Calculated properties

cubic Y$_{2}$O$_{3}$ [Ia$\bar{3}$], hafnium-nitrogen pair (Hf$_{\mathrm{Y}}$–N$_{\mathrm{O}}$), C1-symmetric defect with net charge +1
functional: HSE06 at r²SCAN's lattice
N–Hf bond length at the defect: 2.136 angstrom